DFT results

r2SCAN+rVV10 predicts that the (11-20) surface plane of YLiSi (space group P-62m) has a surface energy σ of 1.5 J m⁻².
r2SCAN meta-GGA gives the (001) surface plane of RuCaSi (space group P4/nmm) a surface energy σ of 0.5 J m⁻².
r2SCAN+rVV10 gives the (11-20) surface plane of RhB (space group P-6m2) a surface energy σ of 2.4 J m⁻².
r2SCAN meta-GGA predicts that the (011) surface plane of WON (space group P2_1/c) has a surface energy σ of 1.0 J m⁻².